[r²SCAN+rVV10] Ba2Sr2GeTe2 (space group Fdd2), neutral tellurium vacancy (V_Te): M_tot(with vacancy) − M_tot(pristine) = 0.00 Bohr magnetons
[r2SCAN meta-GGA] Sr7Nb6O21 (space group R-3), neutral oxygen vacancy (V_O): M_tot(with vacancy) − M_tot(pristine) = 0.00 Bohr magnetons
[r²SCAN+rVV10] CaZn2As2 (space group P-3m1), neutral calcium vacancy (V_Ca): M_tot(with vacancy) − M_tot(pristine) = 0.00 Bohr magnetons
[r2SCAN meta-GGA] alpha-ZnP2 (space group P43212), neutral zinc vacancy (V_Zn): M_tot(with vacancy) − M_tot(pristine) = 2 Bohr magnetons
[r2SCAN meta-GGA] Pt3Cd (space group Pm-3m), neutral Pt vacancy: M_tot(with vacancy) − M_tot(pristine) = 0.00 Bohr magnetons
[r2SCAN meta-GGA] ThHfN2 (space group R-3m), neutral nitrogen vacancy (V_N): M_tot(with vacancy) − M_tot(pristine) = 0.00 Bohr magnetons
[r2SCAN meta-GGA] TaNi13Pd2Al4 (space group P4/mmm), neutral aluminum vacancy (V_Al): M_tot(with vacancy) − M_tot(pristine) = 1.68 Bohr magnetons
[r2SCAN meta-GGA] TiTeO5 (space group P21/c), neutral oxygen vacancy (V_O): M_tot(with vacancy) − M_tot(pristine) = 0.00 Bohr magnetons
[r2SCAN meta-GGA] NbPtAl (space group Cmcm), neutral Pt vacancy: M_tot(with vacancy) − M_tot(pristine) = 0.00 Bohr magnetons
[r2SCAN meta-GGA] RePt (space group R-3m), neutral rhenium vacancy (V_Re): M_tot(with vacancy) − M_tot(pristine) = 0.00 Bohr magnetons
[r²SCAN+rVV10] PbSn3O8 (space group P2/m), neutral oxygen vacancy (V_O): M_tot(with vacancy) − M_tot(pristine) = 0.00 Bohr magnetons
[r²SCAN+rVV10] ScSbSe3 (space group R3m), neutral scandium vacancy (V_Sc): M_tot(with vacancy) − M_tot(pristine) = 0.72 Bohr magnetons
[r2SCAN meta-GGA] Ru2TaSn (space group I4/mmm), neutral ruthenium vacancy (V_Ru): M_tot(with vacancy) − M_tot(pristine) = 0.00 Bohr magnetons
[r2SCAN meta-GGA] KBa3Sr4Ir4Ta4O24 (space group P-42m), neutral oxygen vacancy (V_O): M_tot(with vacancy) − M_tot(pristine) = 1.12 Bohr magnetons
[r2SCAN meta-GGA] ZnAl4As4Te (space group I-4), neutral zinc vacancy (V_Zn): M_tot(with vacancy) − M_tot(pristine) = 1.77 Bohr magnetons
[r2SCAN meta-GGA] Sr5Ru3H16 (space group R3m), neutral ruthenium vacancy (V_Ru): M_tot(with vacancy) − M_tot(pristine) = 0.00 Bohr magnetons
[r2SCAN meta-GGA] MnTa3O6 (space group P6322), neutral oxygen vacancy (V_O): M_tot(with vacancy) − M_tot(pristine) = -1.15 Bohr magnetons
[r²SCAN+rVV10] CaAgBi2 (space group P4/nmm), neutral Ag vacancy: M_tot(with vacancy) − M_tot(pristine) = 0.00 Bohr magnetons
[r2SCAN meta-GGA] CuMoO4-III (space group P-1), neutral O vacancy: M_tot(with vacancy) − M_tot(pristine) = 0.76 Bohr magnetons
[r²SCAN+U] Mg3VO4 (space group Cmmm), neutral vanadium vacancy (Vac_V): M_tot(with vacancy) − M_tot(pristine) = 1 Bohr magnetons
[r2SCAN meta-GGA] Be7C2N2 (space group Pmma), neutral nitrogen vacancy (V_N): M_tot(with vacancy) − M_tot(pristine) = 1 Bohr magnetons
[r2SCAN meta-GGA] ScW2N4 (space group Pnnm), neutral nitrogen vacancy (V_N): M_tot(with vacancy) − M_tot(pristine) = 0.00 Bohr magnetons
[r2SCAN meta-GGA] Mg5Tl2In12Si5Sb2As2P20 (space group C2), neutral magnesium vacancy (V_Mg) (remark: unsure): M_tot(with vacancy) − M_tot(pristine) = 0.00 Bohr magnetons
[r2SCAN meta-GGA] Ta4PtZn2 (space group Cmmm), neutral zinc vacancy (V_Zn): M_tot(with vacancy) − M_tot(pristine) = 0.00 Bohr magnetons